DFT results

When the reaction OH* + N2H4 → NHNH2* + H2O (surface group's replacement) on hydroxylated hexagonal La2O3(0001) (10.0 OH nm⁻²) (surface supercell of 1.20 nm²) is calculated with r2SCAN+rVV10 (remark: not checked against measurements; the barrier may be largely the molecule's release from another site; the saddle may be that of another motion), the activation energy from the adsorbed state is 1.14 eV, the saddle-point energy relative to the separated reactants is 0.27 eV, the ΔE‡_rev (adsorbed products) is 0.09 eV and the overall kinetic barrier for reaction and desorption (largest cumulative climb between any state and a later one) is 1.64 eV.

We ran r2SCAN meta-GGA on SiGe (F-43m) with Mg on 6.25% of the Ge sites (1.5×10²¹ cm⁻³) (ordered alloy, periodic array of neutral dopants, at the undoped r2SCAN lattice) (remark: not checked against measurements) and found that its average relative change in lattice parameter for an unconstrained cell is 0.507 %, its dopant-induced linear strain normalized to dopant density is 3.46 Å3 and its calculated strain-only band gap change ΔEg on doping is 0.023 eV.

When Cl in an interstitial position in WSi2 (space group I4/mmm, tetragonal) (energetically preferred site, Cl with 2 W and 6 Si neighbors) is calculated with r2SCAN meta-GGA, the Bader charge on Cl is -1.19 e and the Cl Bader volume is 13.6 Å3.

We ran r2SCAN meta-GGA on Cr segregant at the Ta-terminated Cu(111)/WC-type TaN(0001) coincidence interface (substitutional solute on the Cu sublattice at 1.1 Å from the interfacial plane, 0.66 nm² per solute, 4:3 supercell matching, rotation 30°, in-plane strain in TaN of -0.6% and -0.6%) (remark: not checked against measurements; an idealized interface, with no sites tried inside the TaN) and found that its solute segregation energy, referenced to a substitutional site in bulk Cu (negative values favour segregation) is 0.13 eV.

When a surface Si atom (bonded to 3 N, and to O of the adsorbate; 1.8 Å below the adsorbate-free surface's top heavy atom) beside reacted O3 (split into H2NO (with NH2 from the slab, with no bond to the surface) and O2 (on Si)) on β-Si3N4(10-10) with 4.5 NH2 and 4.5 NH per nm² (coverage 0.76 per nm²) is calculated with r2SCAN ΔSCF on r2SCAN+rVV10 geometries (remark: its lab check passed, but had no case like this; other products may be lower), the Si 2p3/2 binding energy (referenced to the vacuum level of the adsorbate-free surface, calibrated to one measured line) is 105.85 eV, the Si 2p3/2 chemical shift referenced to the substrate's own Si 2p3/2 line is 0.28 eV, the Si 2p3/2 BE shift from the substrate line (initial-state part only) is 0.26 eV and the final-state component of the Si 2p3/2 CLS (referenced to the substrate line) is 0.02 eV.

When substitutional Tc on the Zn site in ZnO (μ_tot(q = +2) = 3 μB, μ_tot(q = +1) = 4 μB, q = +2 in a metastable atomic configuration) is calculated with DD-r2SCAN (remark: such values missed their lab check), the emission bandwidth at 0 K for hole capture by a center of charge +1 is 0.49 eV.

When the aqueous cleavage of the Si-O bond of Si(OH)2F-OSi(OH)3 (a cluster model of SiO2) by F⁻ (6 further explicit waters, etchant at 1 mol/L, associative path) is calculated with ωB97M-V/SMD//B3LYP-D4 (remark: this method missed its lab check), the Gibbs free energy of the reactant complex relative to the separated reactants at 25 °C is -13.0 kJ mol⁻¹, the ΔG‡(TS1) vs. separated reactants (Si–F formation, 25 °C) is 9.5 kJ mol⁻¹, the free energy of the adduct intermediate relative to the isolated reactants at 25 °C is -20.6 kJ mol⁻¹, the ΔG of TS2 vs. separated reactants (Si–O cleavage, 25 °C) is 39.5 kJ mol⁻¹ and the Gibbs free energy of the product complex relative to the separated reactants at 25 °C is -9.2 kJ mol⁻¹.

We ran r2SCAN+rVV10 on r2SCAN geometries on an extra Mn atom in amorphous Si3N4 (mean over cells' lowest sites) (remark: not checked against measurements; a learned potential made the glass; the guest binds to a flaw of the glass in some cells; charge or spin leaves the guest in some cells; inside a band) and found that its (+2/+3) CTL above the VBM is -0.34 eV.

When C on N's site next to a vacancy of B in h-BN (space group P63/mmc) (at the measured lattice, charge -1, spin 1/2, about C1 symmetry, nucleus: B with 2 N at 1.40 to 1.45 Å and 1 C at 1.56 Å, 1.56 Å from the atom with the most spin) is calculated with PBEsol on HSE06 geometries (remark: a lower, rearranged state exists), the ¹¹B Fermi contact term A_iso is -12.9 MHz, the ¹¹B anisotropic hyperfine constant b (A∥ = a + 2b) is 3.56 MHz, the boron-11 quadrupole coupling constant (QCC) is 3.68 MHz and the N↑ − N↓ in the atom's Voronoi cell is 0.072 electrons.

When tetragonal P42/nmc HfO2 co-doped with La on 6.25% of cation sites and H on 3.12% of anion sites (σ = 0, single SQS configuration, Hf30La2O62H2) is calculated with HSE06 hybrid DFT (remark: not checked against measurements; the tetragonal cell is distorted, and is tetragonal only on average), the smallest pseudocubic lattice constant is 5.108 Å, the intermediate axis length of the pseudocubic unit cell is 5.144 Å and the longest pseudocubic lattice parameter is 5.161 Å.

We ran LDA on r2SCAN+rVV10 geometries on an unsupported (111) nanosheet comprising 5 cationic layers of c-ZrO2 (Fm-3m) (after adsorption of 1 HF per 45 Å² on each of the two surfaces) (remark: not checked against measurements; the film left that phase as it relaxed, and what it became depends on the search; the bare film was held to its symmetry) and found that its ΔE per adsorbed HF with respect to the clean film (negative when adsorption is favored) is -2.510 eV.

When Co substituting for Sc at the Σ5 (310)[001] symmetric tilt grain boundary in L12 Al3Sc (1.89 solute atoms per nm²) is calculated with r2SCAN + Landauer transport (remark: this method missed its lab check on pure metals' clean boundaries; may not be converged), the ΔRA relative to the clean boundary is 0.33 fΩ m², the RA product is 2.12 fΩ m², the mean electron reflectivity is 55.1 % and the Landauer G/A is 0.2597 ×10¹⁵ S/m².

We ran r2SCAN meta-GGA on B diffusion along the coincidence-site-lattice interface between W(110) and N-terminated TiN(111) (14:13 lattice match, 0.8° rotation, strains of 0.8% and -2.2% in TiN) (remark: this method missed its lab check; an idealized interface) and found that its Q ∥ [-111] (incl. any defect formation) is 2.90 eV, its Q ∥ [1-12] (incl. any defect formation) is 2.90 eV, its activation energy in the easiest direction minus the bulk value is 1.20 eV and its segregation-corrected activation energy difference, Qgb + E_seg − Q_bulk (easiest direction) is -0.88 eV.

We ran rev-vdW-DF2//r2SCAN+rVV10 on the reaction F* + H* → HF(g) (recombinative desorption) at the two atoms of one dimer (Ge-F and Sn-H) on otherwise chlorine-covered germanium (001)-(2×1) surface (surface supercell of 2.56 nm²) (remark: not checked against measurements) and found that its energy of reaction to the separated products is 0.75 eV, its ΔE(ads. products), pre-desorption reaction energy is 0.18 eV and its desorption energy of the gaseous product is 0.57 eV.

When a Si atom (bonded to 3 C and Cl) of intact adsorbed SiMe3Cl on bare anatase-phase TiO2 (101) substrate (coverage = 0.86/nm2) is calculated with HSE06 ΔSCF on r2SCAN+rVV10 geometries (remark: its lab check passed, but had no case like this; at best metastable, as a reacted form is lower), the Si 2p3/2 binding energy (referenced to the vacuum level of the adsorbate-free surface, calibrated to one measured line) is 106.88 eV.

We ran PBEsol ΔSCF on r2SCAN+rVV10 geometries on a surface Al atom (bonded to 3 N, and to O of the adsorbate; 1.8 Å below the adsorbate-free surface's top heavy atom; Al-N 1.86 to 1.88 Å, Al-adsorbate O 1.93 Å) beside intact adsorbed acetylacetone (enol) on AlN(0001), with three F for every four top Al atoms (coverage 1.00 per nm²) (remark: its lab check passed, but had no case like this; the slab has an unscreened polarization field; the slab's own field lowers the top's lines by roughly 0.55 eV against the substrate's; a bond of the surface opens) and found that its Al 2p3/2 chemical shift referenced to the substrate's own Al 2p3/2 line is 0.43 eV.